{"compound": "BC* dissociation into B* and C* on Rh(211)", "method": "rev-vdW-DF2", "boron-carbon distance in the activated complex (bond being broken) [Å]": 2.04, "TS imaginary mode frequency with a frozen slab (absolute value) [1/cm]": 239, "Q_ads^TS (Bader, net) [e]": -0.20, "ZPE correction to Ea,fwd [eV]": -0.05}
{"compound": "reaction BC* → B* + C* on Ni-terminated δ-Ni2Si(100) (axes b < a < c)", "method": "rev-vdW-DF2", "boron-carbon distance in the activated complex (bond being broken) [Å]": 2.10, "TS imaginary mode frequency with a frozen slab (absolute value) [1/cm]": 213, "Q_ads^TS (Bader, net) [e]": -1.36, "ZPE correction to Ea,fwd [eV]": -0.06}
{"compound": "the reaction BC* → B* + C* on Si-terminated tetragonal WSi2(112)", "method": "rev-vdW-DF2", "remark": "the surface itself rearranges", "boron-carbon distance in the activated complex (bond being broken) [Å]": 2.35, "TS imaginary mode frequency with a frozen slab (absolute value) [1/cm]": 175, "Q_ads^TS (Bader, net) [e]": -2.87, "ZPE correction to Ea,fwd [eV]": -0.05}
{"compound": "BC* dissociation into B* and C* on Ru(10-15)", "method": "rev-vdW-DF2", "boron-carbon distance in the activated complex (bond being broken) [Å]": 1.93, "TS imaginary mode frequency with a frozen slab (absolute value) [1/cm]": 226, "Q_ads^TS (Bader, net) [e]": -0.58, "ZPE correction to Ea,fwd [eV]": -0.03}
{"compound": "reaction BC* → B* + C* on Si-terminated PtSi(011) (axes b < a < c)", "method": "rev-vdW-DF2", "remark": "the surface itself rearranges; a much lower path may exist", "boron-carbon distance in the activated complex (bond being broken) [Å]": 2.32, "TS imaginary mode frequency with a frozen slab (absolute value) [1/cm]": 83, "Q_ads^TS (Bader, net) [e]": -1.78, "ZPE correction to Ea,fwd [eV]": -0.05}